Calculated properties

SnSi₁₀C (Pm), neutral silicon antisite on the tin site, 72 atoms per supercell, pure elements as reference
functional: DFT (r2SCAN)
energy of formation: -0.56 eV

Nb₁₃W₃ intermetallic (Amm2), neutral niobium-site vacancy (site 2 of 7), supercell size: 32 atoms, chemical potential limit: Nb-rich
functional: PET-OMat-S (machine-learned potential)
energy of formation: 3.01 eV

HfPd3Ga2 (P-3m1), neutral Pd vacancy (next to 7 Ga, 1 Hf and 6 Pd), 36-atom cell, from the pure elements
functional: r2SCAN+SOC
energy of formation: 1.27 eV

YGa₃ intermetallic (C2/m), neutral yttrium antisite on the gallium site (10-fold site), supercell size: 36 atoms, chemical potential limit: Y-rich
functional: DFT (r2SCAN)
energy of formation: 0.20 eV

TaPd₇ intermetallic (C2/m), neutral palladium-site vacancy (next to 10 Pd and 2 Ta), supercell size: 32 atoms, chemical potential limit: Pd-rich
functional: DFT (r2SCAN)
energy of formation: 1.91 eV

Au5Ag7 (Pmm2), neutral Ag vacancy (site 4 of 5), 36-atom cell, Ag-rich
functional: DFT-PBEsol
energy of formation: 0.99 eV

In₂Al₂AsSb₃ (P1), neutral arsenic antisite on the antimony site (next to 3 Al and 1 In), 32 atoms per supercell, pure elements as reference
functional: DFT (LDA)
remark: doubtful: it includes the strain energy of another functional's geometry
energy of formation: -0.21 eV

ordered Hf₀.₅Ti₀.₅Si₂ (Pmma), neutral hydrogen interstitial, 48 atoms per supercell, pure elements as reference
functional: OFR2
remark: doubtful: it includes the strain energy of another functional's geometry
energy of formation: 1.03 eV